Calculated properties

crystal	symmetry	case	functional	remark	calculated minimum direct energy gap [eV]	experimental value
monoclinic InGaAl2Se6	No. 8	(001) in-plane biaxial strain of -1.2%	HSE06@PBE	-	2.097	-
monoclinic diniobium pentoxide	No. 11	-1.2% [100] uniaxial strain	DFT (LDA)	-	2.810	unstrained Nb2O5 (orthorhombic, Pbam): band gap 3.5 eV
tetragonal hafnium titanate	No. 123	-	PBE0	-	3.722	-
PbS	P63/mmc	-	GW (G₀W₀@LDA)	-	2.135	PbS (rocksalt, Fm-3m): smallest direct gap 0.41 eV (300 K, direct)
hexagonal ZrSSe	No. 187	with the lattice vectors of MoSSe	GFN1-xTB (tight binding)	doubtful: it relaxed to a cell whose proportions differ from the given one's by over 8%	0.462	-
orthorhombic Pb3Zr2TiO9	No. 38	(100) in-plane biaxial strain of -1.5%	r2SCAN0	doubtful: the step to a band edge, which was taken from another method's bands, may not hold here	5.155	-
orthorhombic GaInBN3	No. 63	-	HSE06@PBE	-	1.826	-
tetragonal Ba3ZrTi2S9	No. 99	-	rSCAN	doubtful: the gap is so narrow that the bands may be crossed or inverted	0.719	-
tetragonal hafnium zirconate	No. 115	-	B3LYP	-	6.278	-
LuAlO3	Imma	-	PBE0@PBE	-	7.109	-
SnSiC2	P3m1	+3% uniaxial strain along [1-100]	HSE06@PBE	-	2.825	-
LaAlO3	P3m1	-	HSEsol	-	4.123	LaAlO3 (perovskite, R-3c): band gap 5.6 eV